We ran RPBE//rev-vdW-DF2 on the reaction HCHO* → CH2* + O* on Rh(111) precovered with 9.9 CO per nm² (1.01 nm² cell) (remark: not checked against measurements) and found that its reaction energy for separately adsorbed reactants and products is 0.55 eV.
We ran PBE0-D3(BJ)/SMD//B3LYP-D4 on Hf-O bond breaking by acid hydrolysis (H$_{3}$O⁺, aqueous) in the Hf(OH)F$_{2}$-OHf(OH)$_{3}$ cluster model of HfO$_{2}$ (with 3 extra water molecules treated explicitly, 1 mol L⁻¹ etchant, via hydrolysis) (remark: this method missed its lab check; the change with temperature is unreliable; the metal has fewer neighbors than in many solids, so may react far more easily than its film; the metal may hold too few waters; ωB97M-V's barriers on metals are below measured ones; forms with a further bridge, which can be much lower, were left out) and found that its common logarithm of the transition-state theory (TST) rate per bond per second in 1 molar etchant at 80 °C is 3.5 and its common logarithm of the transition-state theory (TST) rate per bond per second in 1 molar etchant at 160 °C is 5.2.
When a Cl atom (in CH3Cl2Si; bonded to Si; one of 2 alike) of reacted SiMeCl3 (split into CH3Cl2Si (on O) and Cl (on Hf)) on amorphous HfO$_{2}$ with 6.7 OH groups/nm² (surface coverage 0.84 nm⁻²) is calculated with PBEsol ΔSCF on r2SCAN+rVV10 geometries (remark: its lab check passed, but had no case like this; one small patch, and a learned potential made the glass; other products may be lower), the E$_{B}$(Cl 2p3/2) (adsorbate-free surface E$_{vac}$ = 0, calibrated to one experimental line) is 204.80 eV.
When the band of the Si-O stretch of OH bonded to Si (mixed with the bend of OH bonded to Si; motion of the slab's own bonds; 5 modes per cell) at the reacting site before the step O-SiMe3* + SiCl4 → O-SiCl3* + SiMe3Cl (earlier: SiMe3(NMe2) binds at O-H and loses NMe2 as HNMe2) on hydroxylated (101) face of α-cristobalite SiO$_{2}$ with 4.9 OH nm⁻² present as single silanols (supercell cross-section 1.6 nm²) is calculated with DFT-PBEsol, the average length of the stretching bonds is 1.640 Å.
When iron incorporated on the carbon sublattice in ditungsten carbide (W$_{2}$C) (P-31m) (lowest-energy inequivalent site) is calculated with DFT-r2SCAN (remark: not checked against measurements), the heat of solution of iron (references: bulk Fe, diamond-phase carbon) is 3.89 eV.
When C on O's site in alpha-Al2O3 (R-3c) (net spin 0 μB at charge +6 and 1 μB at charge +5, in a metastable form at charge +5) is calculated with DFT-HSE06 (remark: it has rearranged away from the named sites; one charge is never the lowest (negative U); the same atoms are lower as another defect; an unsure charge correction), the (6+/5+) level relative to the valence band maximum is 2.60 eV and the (6+/5+) level's depth below the conduction band minimum is 5.51 eV.
When the reaction La* + 3 HCl(g) + 2 NH3(g) → La vacancy holding 3 H + LaCl3(NH3)2(g) at a top La atom (originally bonded to 6 O) on unfunctionalized hexagonal La$_{2}$O$_{3}$(0001) (1.20 nm^2 surface supercell) is calculated with ωB97M-V//r2SCAN+rVV10 (remark: not checked against measurements), the overall reaction energy, normalized per atom removed is -3.27 eV.
We ran DD-PBE0 on HSE06 geometries on Sc on Si's site next to interstitial C in 4H-SiC (P63mc) (4H polytype, charge -2, spin 1/2, on the quasi-cubic site of Si, about Cs symmetry, nucleus: Sc with 5 C at 2.09 to 2.17 Å, part of the defect, 2.09 Å from the atom with the most spin) (remark: not checked against measurements; the sign means little, as η is near 1) and found that its scandium-45 quadrupole coupling constant (QCC) is 22.3 MHz.
When the gas-phase oxidative addition Ir(EtCp)(CO) + CH4 → IrH(EtCp)(CH3)(CO) is calculated with PBE0-D3(BJ) on a saddle from the learned potential OrbMol-v2 (remark: not checked against measurements; DFT didn't confirm this saddle; strong spin-orbit coupling is left out), the electronic energy of the transition state for step 2 of 2 on the singlet pathway relative to the separated reactants is -65.6 kJ/mol.
When a pair made of cadmium incorporated on the gallium sublattice and cadmium incorporated on the gallium sublattice in hexagonal gallium nitride (charge -1, spin 1/2, about Cs symmetry, nucleus: Cd with 4 N at 2.15 to 2.19 Å, part of the defect, 2.19 Å from the atom with the most spin, the lower in isotropic coupling's size of 2 such) is calculated with DD-PBE0 on HSE06 geometries, the atomic spin population (Voronoi partitioning) is 0.032 electrons.
When a pair made of fluorine incorporated on the oxygen sublattice and aluminum incorporated on the silicon sublattice in zircon-type hafnium silicate (charge 0, atom: Al with 3 O at 1.70 Å and 1 F at 1.76 Å, part of the defect) is calculated with HSE06 ΔSCF on r2SCAN geometries (remark: such values missed their lab check, which had only other elements), the Al 2p core-level binding energy shift relative to substitutional Al on the Si site in charge state -1 is 1.23 eV.
When the aqueous conversion of [Ce(C6H6NO6)(H2O)5] (distorted capped square antiprismatic, doublet, ligand bound by 1 amine N and 3 carboxyl O) to [Ce(C6H6NO6)(H2O)2] (trigonal prismatic, doublet, ligand bound by 1 amine N and 3 carboxyl O) (balanced by liquid water; ligand, in any protonation state: nitrilotriacetate) is calculated with LC-ωPBE-D3(BJ)/SMD//B3LYP-D4 with no outer waters (remark: not checked against measurements), the ΔG° at 25 °C is -7.8 kJ/mol.